DFT results

| Formula | System | Theory | Remark | Energy change of reaction from isolated reactants to adsorbed products [eV] |
|---|---|---|---|---|
| TiN(111) + 1 ML O (next-layer N sites) + 1/3 ML H (on O) | reaction O-H* + Hf(NO3)4 → O-Hf(NO3)3* + HNO3, in-plane cell area 0.93 nm² | optB88-vdW//r²SCAN+rVV10 | not checked against measurements; the gaseous product is hardly bound there | -0.81 |